Simulation summary

| Formula | Space group | Functional | V/N [Å^3/atom] |
|---|---|---|---|
| TaV$_5$W$_2$ | I4/mmm | rMS-RPBEl | 14.5 |